Calculated properties

## Cu2CrSe4 (I-42m), two-dimensional crystal, 3 ML
HLE17 results
remark: doubtful: the gap is so narrow that the bands may be crossed or inverted
calculated min. direct gap: 0.505 eV

## HfZrNbS6 (P312), two-dimensional crystal, 4 ML
r2SCAN results
density of states within about 0.2 eV of the Fermi energy: 0.486 states/eV per atom

## Hf2Ti2Ni4Si3Ge (Cm)
SevenNet-l3i5 (machine-learned potential) results
V/N: 15 A^3/atom

## AgCu2I4 (I-4), I-site Br (Br_I), substituted fraction x = 1/20
PBEsol results
density of states within about 0.4 eV of the Fermi energy: 0.697 states/eV per atom

## vanadium diselenide (P-6m2), Se-site S (S_Se) (site 1 of 4), substituted fraction x = 1/24
MS0 results
density of states within about 0.4 eV of the Fermi energy: 0.162 states/eV per atom
spin polarisation in the vicinity of the Fermi level: 53.06 %
total magnetization of the cell: 12 μ_B
maximum atom-resolved spin moment: 1.190 μ_B

## K2MgCl2I2 (I4/mmm), neutral H interstitial (H_i), supercell of 35 atoms
HSE06 results
calculated largest energy gap near the Fermi level: 3.362 eV
calculated E_gap (HOMO-LUMO): 3.362 eV
total magnetization of the cell: 1 μ_B

## In4NP3 (P3m1), neutral P vacancy (V_P) (site 3 of 3), relative to the pure elements, supercell of 32 atoms
r2SCAN results
remark: doubtful
formation enthalpy: 2.3 eV

## IrPd2Te6 (P-31m), neutral Pd vacancy (V_Pd), relative to the pure elements, supercell of 27 atoms
r2SCAN results
formation enthalpy: 1.5 eV

## Cs2AuBr7 (I4/mmm)
PBEsol results
remark: doubtful
harmonic average of the effective mass of holes over crystal directions: 0.393 m_e

## (110)-oriented WSb2S surface (C2/m), thickness t = 9.4 Å
r2SCAN+SOC results
density of states within about 0.2 eV of the Fermi energy: 0.370 states/eV per atom

## (001)-oriented CoAl12 surface (Im-3), thickness t = 3.7 Å
MACE-MPA-0 (machine-learned potential) results
γ_surf: 1.0 J m⁻²

## La5B2N4O2 (P-1), O-site S (S_O), substituted fraction x = 1/4
PBEsol results
ΔE_sub: 2.1 eV

## TiPtAu, (001)-oriented slab, ~8 Å thick, indexed on the ordered crystal's axes, outermost Au replaced by Zn
r2SCAN results
work function φ: 4.5 eV

## CoNi5Cu10 (Cmmm)
PET-OMat-S (machine-learned potential) results
V/N: 11 A^3/atom

## PdGa (P213), (001) surface, 14.6 Å film
r2SCAN results
calculated E_gap: 0.0 eV

## Cd7ZnSe5Te3 (P3m1), neutral Cd vacancy (V_Cd) (site 5 of 7), supercell of 48 atoms
r2SCAN results
mean radial displacement of the defect's first coordination shell (positive outward): -0.158 Å
maximum change in position of a host atom: 0.319 Å

## Y2Rh2Zn (Immm), (010) surface, 5.8 Å film
LDA results
remark: doubtful: it includes the strain energy of another functional's geometry
γ_surf: 1.8 J m⁻²

## fluorite-type platinum dialuminide (Fm-3m), Al-site Li (Li_Al), substituted fraction x = 1/16
HSE06 results
density of states within about 0.4 eV of the Fermi energy: 0.338 states/eV per atom

## Sc6CN2 (C2/m)
PBEsol results
V/N: 16 A^3/atom

## Ir2PdNi (R-3m), (11-20) surface, 8.1 Å film
vdW-DF-cx results
work function φ: 4.6 eV

## Na2SnI2Cl2 (Cmmm)
PBEsol results
remark: doubtful
direction-averaged optical dielectric constant: 4.420
n_∞ (orientational average): 2.102

## Pt3Cu4Al (R3m)
r2SCAN results
lattice parameter a: 2.722 Å
unit-cell parameter c: 50.54 Å
density: 13.31 g/cm³
average nearest-neighbor distance: 2.559 Å
shortest nearest-neighbor distance: 2.494 Å

## Y3PtGa3 (P-1)
r2SCAN results
lattice parameter a: 4.325 Å
unit cell dimension b: 5.753 Å
unit-cell parameter c: 13.59 Å

## Hf3ZrS6Se2 (Pm), neutral Hf vacancy (site 3 of 3), 24-atom cell, from the pure elements
rev-vdW-DF2 results
remark: doubtful: it includes the strain energy of another functional's geometry
formation enthalpy: 6.9 eV